Compound & System & Theory & Remark & Log10 of the uptake rate on Si3N4 over that on SiO2 (150 °C) & Log10 of the uptake rate on Si3N4 over that on SiO2 (250 °C) \\
\hline
amorphous Si$_3$N$_4$ with NH$_2$ and NH site densities of 4.3 and 4.3 nm⁻², respectively, vs. amorphous SiO$_2$ with an OH site density of 4.1 nm⁻² & initial uptake of bis(2,4-dimethylpentadienyl)ruthenium with no inhibitor, precursor pressure of 10 Pa & transition-state theory on rev-vdW-DF2//r²SCAN+rVV10 (no better than guessing on published processes) & this method missed its lab check on sticking probabilities; first steps on ideal surfaces, not a film's selectivity; one patch of a glass that a learned potential made; the slab has a lower form; this approach missed its lab check on selectivity; uptake on Si3N4 may be too high; uptake on SiO2 is rough & -1.0 & -1.4 \\